| Formula | Symmetry | Case | Method | Remark | Formation energy per atom [eV atom⁻¹] | experimental value |
|---|---|---|---|---|---|---|
| AgCu3Mo2Nb2 | P4mm | - | r2SCAN | - | 0.24 | - |
| Hg3Te7Zn4 | R3m | R3m order with 43% unlike pairs | PET-OMat-S (machine-learned potential) | - | -0.32 | - |
| ordered SrTe0.75S0.25 | Pm-3m | - | PBEsol | - | -1.79 | - |
| ordered Ta3Al0.5Ga0.5 | Amm2 | - | r2SCAN | - | -0.18 | - |
| Bi2MgSn | P4/mmm | - | MS-B86bl | - | -0.04 | - |
| Cd4HgTe6Zn | P1 | - | r2SCAN | - | -0.50 | - |
| Au3Fe4Pt2 | Imm2 | - | PET-OMat-S (machine-learned potential) | - | 0.01 | - |
| Ga4Mg3Pt2 | C2/m | - | PBEsol | - | -0.56 | - |
| FeMoTa2 | Fm-3m | - | MACE-MPA-0 (machine-learned potential) | - | -0.18 | - |
| I4In3Rb | Cmmm | - | AM05 | - | -0.87 | - |
| Hf2Ni4P4Zr | I-42m | - | MACE-MPA-0 (machine-learned potential) | - | -0.90 | - |
| Nb5PdTaTi | Immm | - | BEEF-vdW | - | -0.03 | - |
| Tl2CdZnF6 | Fm-3m | - | PBEsol | - | -2.01 | - |
| ordered In0.8Ga0.2Sb0.4As0.6 | Cm | - | PBEsol | - | -0.15 | - |
| BiSTe | C2/m | - | PET-OMAD-S (machine-learned potential) | - | -0.24 | - |
| Au3Cu3P2S8 | P1 | - | PET-OMat-S (machine-learned potential) | - | -0.15 | - |
| Ag3Al | Pm-3m | - | LDA | - | -0.10 | - |
| PSiTi | P4/nmm | - | SevenNet-l3i5 (machine-learned potential) | - | -0.77 | - |
| OsP | Pnma | - | SevenNet-0 (machine-learned potential) | - | -0.42 | - |
| Mg3S2Se4Zn3 | P3m1 | - | HSE06 | - | -1.18 | - |
| CHf2In2 | R-3m | - | HSE06 | - | -0.62 | - |
| AsCuSe4 | C2/c | - | AM05 | doubtful: it includes the strain energy of another functional's geometry | 0.05 | - |
| delta-HfN | - | - | PET-OMat-S (machine-learned potential) | - | -1.81 | formation enthalpy = -369.3 kJ/mol (298 K) |
| AsBiCuRb5 | R3m | - | HSE06 | - | -0.34 | - |